{"compound": "Ag2CuSn", "space_group": "P21/m", "system": "(010) surface, 6.8 Å film", "method": "DFT-LDA", "work function Φ [eV]": 4.61}
{"compound": "HfSnSi2O8", "space_group": "I-4m2", "system": "neutral O vacancy (2-fold site), 36-atom cell", "method": "HSE06@PBE", "remark": "doubtful", "calculated largest eigenvalue gap in the neighborhood of the Fermi level [eV]": 2.196}
{"compound": "Al4Ni3", "space_group": "C2/m, #12", "method": "GGA-PBEsol", "lattice constant a [Å]": 8.649, "b-axis length [Å]": 3.272, "unit cell dimension c [Å]": 6.134, "density ρ [g/cm³]": 5.454, "mean NN distance [Å]": 2.442, "cell angle beta (conventional cell) [°]": 95.05}
{"compound": "Hf2TaC3", "space_group": "I4/mmm", "system": "(001) surface, 20.6 Å film", "method": "GGA-PBE", "surface energy σ [J/m^2]": 1.66}
{"compound": "ordered AlP0.5As0.5(11-20) slab", "space_group": "R3m, #160", "system": "9.9 Å thick layer", "method": "PBE+D3", "ionization energy [eV]": 5.32}
{"compound": "Cu2GaO4Sc", "space_group": "P-3m1, #164", "system": "Si incorporated on the Ga sublattice, site fraction 1/4", "method": "GGA-PBEsol", "calculated largest eigenvalue gap in the neighborhood of the Fermi level [eV]": 0.676, "calculated highest occupied to lowest unoccupied eigenvalue gap [eV]": 0.000}
{"compound": "ordered W0.8Mo0.2(010) slab", "space_group": "Fmmm, #69", "system": "8.9 Å thick layer", "method": "GGA-PBEsol", "mean NN distance [Å]": 2.664, "height difference between the highest and lowest nuclei in the film [Å]": 6.547, "smallest interatomic separation [Å]": 2.654}
{"compound": "InAl3N4", "space_group": "Cm", "system": "(010) surface, 6.4 Å film", "method": "DFT-LDA", "remark": "doubtful: it includes the strain energy of another functional's geometry", "surface energy σ [J/m^2]": 2.03}